Computed values

Rb2HgSe2 in I4/mmm, on the lattice of K2HgSe2 / evGW@r2SCAN / calculated band gap: 3.9 eV
In2 Ni1 in Fm3̄m, No. 225, using the PdIn₂ cell parameters / TM / density of states within about 0.2 eV of the Fermi level: 0.492 states/eV per atom / mean Fermi velocity: 8.994 10⁵ m/s / largest spin moment on one atom: 0.000 μB
In1 Y2 Zn1 in P4/mmm, No. 123, uniaxial strain ε = +1.2% along [001] / HSE06 / calculated band gap: 0.0 eV
Cu2 Ta1 W1 in P6̄m2, No. 187, using the TiTaCu₂ cell parameters / r2SCAN / density of states within about 0.2 eV of the Fermi level: 0.700 states/eV per atom / mean Fermi velocity: 4.410 10⁵ m/s / Drude plasma energy (mean over directions): 5.574 eV / Drude plasma energy (in the basal plane): 6.055 eV / Drude plasma energy (along c): 4.456 eV / resistivity times mean free path, ρλ (mean over directions): 8.448 10⁻¹⁶ Ω m²